| compound | symmetry | functional | wavelength of the dip in reflectivity [nm] | dip reflectance [%] |
|---|---|---|---|---|
| tetragonal AlGe2LaTi | I-4m2 | r2SCAN | 450 | 40 |
| hexagonal PtRh3Ru3 | P63/m | r2SCAN | 440 | 72 |
| tetragonal Au2PtZn | P4/mmm | r2SCAN | 620 | 59 |
| orthorhombic AlGa3Y2 | Fmmm | r2SCAN | 520 | 42 |
| tetragonal In2Se | I41/amd | r2SCAN+rVV10 | 540 | 50 |
| trigonal CaGaSn | P3m1 | r2SCAN | 490 | 38 |
| rhombohedral In2S6Ta3 | R32 | r2SCAN | 570 | 29 |
| BaLaCoO4 | Cm | r2SCAN+U | 470 | 11 |
| Sr2CaGe2N2 | P21/m | r2SCAN | 430 | 29 |
| tetragonal Ge2Mn2Yb | I4/mmm | r2SCAN | 410 | 42 |
| rhombohedral Au3Pt3Te8 | R-3m | r2SCAN+rVV10 | 580 | 43 |
| tetragonal CuPt9Ta2 | P4/mmm | r2SCAN | 630 | 58 |
| tetragonal Ba4MgZn | P4/mmm | r2SCAN | 490 | 41 |
| orthorhombic C2Cl5Pr4 | Immm | r2SCAN | 520 | 26 |
| orthorhombic PtSbTe | Pmn21 | r2SCAN+rVV10 | 730 | 42 |
| CaLa2Mg6 | P6/mmm | r2SCAN | 740 | 64 |
| Cs2Hg2SnI4 | I4/mmm | r2SCAN+rVV10 | 740 | 22 |
| Y8ZnAs3Te4 | R-3m | r2SCAN+rVV10 | 620 | 23 |
| orthorhombic AgBa2Cu | Amm2 | r2SCAN | 450 | 39 |
| Ca2NiC2 | C2/c | r2SCAN | 660 | 25 |
| BiF4 | I41/amd | r2SCAN | 680 | 2 |
| Hf4C3S | R-3m | r2SCAN | 480 | 27 |
| cubic CuPtTiZn | F-43m | r2SCAN | 410 | 35 |
| AgTeSe3 | C2/m | r2SCAN+rVV10 | 660 | 32 |
| trigonal Ag3CaSr2 | P-3m1 | r2SCAN | 650 | 39 |
| hexagonal Hf4InMgN2 | P-6m2 | r2SCAN | 570 | 46 |
| orthorhombic Al3HfIr2NiSc2 | Amm2 | r2SCAN | 610 | 50 |
| tetragonal AsBaRu | P4/nmm | r2SCAN+rVV10 | 560 | 32 |
| Sr2Rh2Cd | Immm | r2SCAN | 450 | 46 |
| tetragonal In2NZr4 | I41/amd | r2SCAN | 450 | 49 |
| orthorhombic PtRbSi | Cmce | r2SCAN | 430 | 34 |
| rhombohedral Ag2Ca2LaSn2 | R-3m | r2SCAN | 420 | 38 |